Simulation summary

| compound | symmetry | system | theory | d_NN(Li) at the dislocation core, q = -1 [Å] | net atomic charge of Li at the dislocation core from Löwdin population analysis, charge state -1 [e] | separation between the most favourable binding site and the centre of the dislocation core in charge state -1 [Å] | percentage excess in Voronoi volume, in the pristine core, at its preferred site in charge state -1 [%] |
|---|---|---|---|---|---|---|---|
| cubic zinc monosulfide | F-43m | Zn-site Li at a perfect (undissociated) screw dislocation, Burgers vector 1/2⟨110⟩, line along ⟨110⟩, core structure: shuffle set, in the middle of a six-membered ring, one defect per 15.2 Å of line | r2SCAN meta-GGA | 2.44 | 0.62 | 1.6 | 0.8 |